First-principles data

CaAg6Si2 (P4/mmm) by GGA-PBEsol -> volume 17.8 Å^3/atom
tetragonal MgNa2SnSe4 (I-4, No. 82) by PET-MAD-S 1.6 (machine-learned potential) -> volume 29.6 Å^3/atom
trigonal CdMg7S6Se2 (P3m1, No. 156), +3% biaxial strain in the (0001) plane by SevenNet-0 (machine-learned potential) -> volume 25.4 Å^3/atom
triclinic K2Sn4SeS7 (P1, No. 1), +1% biaxial strain in the (010) plane by r²SCAN -> volume 30.8 Å^3/atom